Computed values

crystal; space group; case; method; remark; result
a-In₂O₃; -; "In atom (bonded to 6 O; 2.82 Å from the defect) at interstitial H (charge -1; as a hydroxyl; nearest metals In at 2.7 Å, In at 2.8 Å, In at 2.9 Å, In at 3.0 Å and In at 3.1 Å)"; LAK on r²SCAN geometries; "such values missed their lab check, which had only other elements; a learned potential made the glass; it may ionize in a larger cell; metals trap two of the electrons, and in HSE06 such forms are almost never as stable as charge +1"; quadrupole coupling constant C_Q of ¹¹⁵In -288 MHz
a free-standing (110) film of 8 cation layers cut from monoclinic (P21/c) ZrO2; -; 2×1 cell, bare; LDA on r²SCAN+rVV10 geometries; not checked against measurements; "surface energy (mean of both faces) 1.6 J/m^2; energy measured from that of the bulk P21/c monoclinic structure 469.9 meV per cation; magnitude of the vacuum-level step across the film 0.00 eV"
dangling bond on a silicon atom with two nitrogen and one oxygen nearest neighbors, in the vicinity of the Si₂N₂O/Si(001) interface; -; 3.4 Å into the amorphous Si2N2O from interface 2, total charge +1, reaction: Si-H + H on an anion → bare Si + H2; r2SCAN; "one path at one site in one model; the bonds that change differ from those named; the reactants have a lower arrangement; not checked against measurements"; initial-state energy E_IS referenced to an isolated neutral DB, H₂(g) and a hole at the silicon valence band edge -0.29 eV
CuAl₂ (copper dialuminide); I4/mcm; one Cl atom captured by the Cu monovacancy; RPBE on rescaled r²SCAN geometries; not checked against measurements; "log10 of the vacancy-to-host-atom ratio at which half of the chlorine is trapped at 100 °C -10.6; log10 of the vacancy-to-host-atom ratio at which half of the chlorine is trapped at 400 °C -6.6; log10 of the vacancy-to-host-atom ratio at which half of the chlorine is trapped at 800 °C -4.7"